formula  space group  method  result
Hf1 K2 Sc2 Te6  C2/m, No. 12  r²SCAN+rVV10  volume 33.9 Å³ per atom
Al2 Y2 Zn1  P4/mbm, No. 127  r2SCAN  mean Bader charge (Y) 1.42 e; mean Bader charge (Zn) -1.26 e; mean Bader charge (Al) -0.80 e